Computed values

| compound | space group | system | expt. | method | remark | result |
|---|---|---|---|---|---|---|
| PbInSb | P6_3mc | +3% biaxial strain in the (0001) plane | - | AM05 | doubtful | density of states within about 0.2 eV of the Fermi level 0.444 states/eV per atom |
| BaAg2VTeS2Se | P1 | - | - | DFT-PBEsol | - | density of states within about 0.2 eV of the Fermi level 0.429 states/eV per atom; spin polarisation near the Fermi level 99.94 %; largest spin moment on one atom 1.015 μB |
| D03 GaMn3 | - | - | GaMn3 (D0_22, I4/mmm): ordered moment = 3.29 μB (for Mn, 2b site, total magnitude, tilted 21 deg from c-axis, neutron diffraction), magnetic anisotropy constant = 1 MJ/m³ (298 K) | DFT (LDA) | - | density of states within about 0.2 eV of the Fermi level 1.163 states/eV per atom; mean Fermi velocity 1.666 10⁵ m/s; spin polarisation near the Fermi level 80.15 %; largest spin moment on one atom 1.898 μB; magnetocrystalline anisotropy (positive for an easy axis) 0.000 meV/atom; magnetocrystalline anisotropy per volume (positive for an easy axis) 0.000 MJ/m³ |
| PbCoGdSi2 | Aem2 | at 5 GPa | - | DFT-r2SCAN | - | density of states within about 0.2 eV of the Fermi level 0.370 states/eV per atom; spin polarisation near the Fermi level -0.20 %; largest spin moment on one atom 6.789 μB |